First-principles data

Within TPSSh, trigonal Sb4TeSe3Cl4 [P3m1, no. 156] (keeping the Sb4TeSe3Br4 lattice) is found to have a computed direct band gap of 1.775 eV.
Within SevenNet-l3i5 (machine-learned potential), orthorhombic NiPd3Ti2Ge3 [Amm2, no. 38] (under biaxial strain of +3% in the (001) plane) is found to have a volume per atom of 15.9 Å^3/atom.